monoclinic HfO2 [P21/c], Ca on Hf's site next to Ta on Hf's site, charge 0, spin 1/2, about C1 symmetry, nucleus: Ta with 7 O at 1.87 to 2.24 Å, part of the defect, 3.85 Å from the atom with the most spin; DD-PBE0 on HSE06 geometries (remark: transition-metal guests' couplings missed their lab check; this charge is never the stable one; the PAW potential made test molecules' isotropic parts too large; the isotropic part lacks core polarization); isotropic ¹⁸¹Ta hyperfine coupling a: -0.36 MHz